formula  symmetry  system  functional  lowest optical phonon at the zone centre (negative if imaginary) [cm⁻¹]
Ru5Pt3  Pmm2  -  GGA-PBE  69.43
SnSSe  -  sheet  GGA-PBEsol  134.6
InAlSb2  P-4m2  (001) plane strained biaxially by -2.25%, remaining dimensions unchanged  LDA  37.79
lithium aluminum disulfide  P3m1  -  r2SCAN+D3(BJ)  90.14
MgAl3  Cmmm  -  MACE-MPA-0 (machine-learned potential)  89.10
θ-alumina  C2/m  applied [001]–[010] shear of +3.38%  MACE-MPA-0 (machine-learned potential)  181.1
CdZnO2  P-4m2  fixed MgZnO2 cell  GGA-PBEsol  37.08
wurtzite aluminum nitride  -  -  r²SCAN  250.1